formula & space group & case & functional & Ne binding energy (one added atom) [eV] & relaxation volume of one Ne interstitial [Å^3] & net spin moment change of the simulation cell after inserting one neon atom [μB] \\
\hline
RbBiO3 & P3 & interstitial Ne atom & r2SCAN & 0.07 & 1.2 & 0.00 \\